Computed values

[r²SCAN+rVV10] NbZrN2 in P3m1, #156: theoretical electronic band gap = 0.0 eV
[DFT-HSE06] YGa3N4 in Cmmm, on the lattice of YSc3N4: theoretical electronic band gap = 0.0 eV
[PBE0@PBE] Tl3PBr6 in Fm-3m, #225, under 1.5 GPa pressure: theoretical min. direct gap = 1.305 eV
[DFT-PBE] hcp Pt in P6_3/mmc, #194: near-Fermi-level density of states (DOS, window half-width ≈ 0.2 eV) = 1.948 states/eV per atom, Fermi-surface average of v_F = 3.645 10⁵ m/s
[DFT-PBE] ZrTiGe2Si2 in F222, #22, +1.5% (001) biaxial strain: cell volume per atom = 17 Å³ per atom
[DFT (LDA)] B2 WMo in Pm-3m, -3% uniaxial strain along [111]: near-Fermi-level density of states (DOS, window half-width ≈ 0.2 eV) = 0.527 states/eV per atom, strain-induced change in total energy = 16.14 meV atom⁻¹, uniaxial stress σ (positive in tension) = -11.65 GPa
[PET-MAD-S 1.6 (machine-learned potential)] chalcopyrite MgSiN2 in I-42d, #122, -1.5% uniaxial deformation along [110]: strain-induced change in total energy = 1.489 meV atom⁻¹, uniaxial stress σ (positive in tension) = -3.059 GPa
[DFT-PBE] TaVO5 in P21/m, +2% biaxial strain in the (100) plane: longest V bond length in the first coordination shell = 2.037 Å, strain component in the direction normal to (100) = -1.345 %
[DFT-r2SCAN] LiLaVAs2 in Pmmm, #47, in the ferromagnetic phase: magnetization M = 0.5 μ_B/atom
[DFT-r2SCAN] In2AlN2As in Imm2: cell volume per atom = 17 Å³ per atom
[DFT-PBE] ScCo3B2 in P6/mmm, #191: formation energy per atom = -0.5 eV per atom
[MACE-MPA-0 (machine-learned potential)] MnFeB2 in Pmc2_1, #26 (remark: without LO-TO splitting): ω_max(Γ) = 658 1/cm
[DFT (LDA)] Hg5S4Te in I-4m2, #119, +3% (100) biaxial strain: theoretical electronic band gap = 0.0 eV
[GFN1-xTB (tight binding)] In4PAs2Sb in Amm2, #38: cell volume per atom = 29 Å³ per atom
[DFT-PBE] SiC2 in P-3m1, #164, +1% (0001) biaxial strain: theoretical min. direct gap = 2.226 eV
[SevenNet-l3i5 (machine-learned potential)] Fe3TeO6 in R3, #146: G_Hill = 30.72 GPa, Hill-averaged Young's modulus = 82.54 GPa, stiffness matrix element C11 = 161.9 GPa, stiffness matrix element C12 = 77.14 GPa, stiffness matrix element C13 = 48.52 GPa, stiffness matrix element C33 = 130.4 GPa